Calculated properties

Pt$_2$Ag$_2$Au$_3$ in C2/m, no. 12 by r2SCAN -> ΔH$_f$ -0.01 eV atom⁻¹
Pd$_8$SnAs$_2$ in C2/m, no. 12 by r2SCAN -> ε$_2$ at 3 eV excluding the intraband (Drude) term 9.5, ε$_2$ at 5 eV excluding the intraband (Drude) term 6.7
Cr$_2$MnCo in F$\bar{4}$3m, no. 216 by r2SCAN with spin–orbit coupling -> magnetic polarization J (spin only) 0.95 T
MoAl3 in C2/m by r2SCAN -> mean Bader charge on molybdenum atoms -2.48 e, mean Bader charge on aluminum atoms 0.83 e
MoPO4 in Cmcm by r2SCAN+U -> shortest P–O bond length 1.51 Å, shortest Mo–O bond length 2.09 Å
SrPdAgAs$_2$ in P4/nmm, no. 129 by r2SCAN -> V/N 21.1 Å3/atom
Zr2Pt2GaBi in I-42d by r2SCAN -> bandgap pressure coefficient α$_P$ 11.5 meV/GPa, computed band gap volume deformation potential -1.56 eV, computed derivative of the smallest direct gap with respect to ln V -1.56 eV, bulk modulus 136 GPa
BaCaMn2O5 in P4/mmm by r2SCAN+U shifted to the HSE06 gap -> n$_o$(589 nm) 2.32, refractive index along the c axis at 589 nm 2.13
NdNiAl$_4$ in Cmcm, no. 63 by r2SCAN -> mean Bader charge on neodymium atoms 1.23 e, mean Bader charge on nickel atoms -3.53 e, mean Bader charge on aluminum atoms 0.58 e
NbMn4Al in F-43m by r2SCAN -> computed band gap 0.00 eV
Sc$_6$In$_2$B in Fm$\bar{3}$m, no. 225 by r2SCAN -> number of 3d electrons per scandium atom in filled states 1.8, band center ε_3d − E$_F$ of occupied Sc states -1.56 eV, number of 5s electrons per indium atom in filled states 1.3, band center ε_5s − E$_F$ of occupied In states -5.83 eV, number of 5p electrons per indium atom in filled states 2.9, band center ε_5p − E$_F$ of occupied In states -1.85 eV
Ni$_9$GaB$_8$ in Cmcm, no. 63 by r2SCAN -> ρλ product along the least favorable axis 24.2 ×10⁻¹⁶ Ω m²
Y$_5$Ga$_2$Sb in I4/mcm, no. 140 by r2SCAN -> ρλ product along the least favorable axis 35.2 ×10⁻¹⁶ Ω m²
LaAuSe$_2$ in Pbcm, no. 57 by r2SCAN+rVV10 shifted to the HSE06 gap -> refractive index along the a axis at 589 nm 3.43, b-axis refractive index at 589 nm 3.68, refractive index along the c axis at 589 nm 3.98
BaAg$_8$Al$_4$ in I4/mmm, no. 139 by r2SCAN -> Re(ε) at 633 nm -11, ε$_2$ at 633 nm 16
CaAl$_2$Te$_4$ in I422, no. 97 by HSE06 -> computed band gap 2.06 eV